Computed values

1. K2V2O5 (space group Cc): r²SCAN+U largest local moment 0.72 Bohr magnetons, magnetization 0.16 T, ferromagnetic stabilization energy relative to the lowest competing magnetic order 10 meV per magnetic atom
2. CoReO4Cl (space group R3m): r²SCAN heat of formation -1.49 eV/atom